First-principles data

HSE run on hemusite (Cu6SnMoS8), applied [110]–[001] shear of +5.4% finished: calculated min. direct gap = 1.738 eV, harmonic mean of the directional hole effective masses = 0.699 m_e, elastic strain energy = 5.687 meV atom⁻¹, shear stress τ = 1.627 GPa
BEEF-vdW run on CrRh4RuAl2 [P4/mmm] finished: mean atomic volume = 14.0 Å³ per atom
MACE-MPA-0 (machine-learned potential) run on Ba2SnP2 [Immm] finished: K0 = 45 GPa
r²SCAN run on SrHOBr [C2/m] finished: mean atomic volume = 20.8 Å³ per atom
DFT-LDA run on RbBe4As3 [P4/mmm], using the CsBe4As3 cell parameters finished: K0 = 43 GPa
GGA-PBEsol run on Au3PTe2S2 [Pc] finished: average distance from the Au site to its first coordination shell = 2.795 angstrom
DFT-LDA run on rutile WO2 [P42/mnm] finished: K0 = 338 GPa
GGA-PBEsol run on CoAgAl2 [Fm-3m], P = 5 GPa finished: mean atomic volume = 13.1 Å³ per atom
MACE-MPA-0 (machine-learned potential) run on Ni5Co2Sn [I4/mmm] finished: mean atomic volume = 12.0 Å³ per atom
AM05 run on Sr2CdPBi [Cmc21] (remark: doubtful: the gap is so narrow that the bands may be inverted) finished: effective mass of electrons = 0.06 m_e
BLYP run on TaMoRuCo5 [Pmm2] finished: density of states within about 0.2 eV of the Fermi energy = 0.885 states/eV per atom
DD-r2SCANH run on C5H8Cl8Nb2O5 [P21/c] finished: calculated min. direct gap = 4.912 eV